{"compound": "wurtzite AlN", "system": "complex of a C dopant on a N site and an Y dopant on an Al site, charge 0, spin 1/2, about C3v symmetry, nucleus: Al with 3 N at 1.88 to 1.89 Å and 1 C at 1.94 Å, 1.94 Å from the atom with the most spin, mean of 3 alike", "method": "DD-PBE0 on HSE06 geometries", "²⁷Al nuclear quadrupole coupling constant (NQCC) [MHz]": -2.92, "integrated spin magnetization in the atom's Voronoi volume [electrons]": 0.006}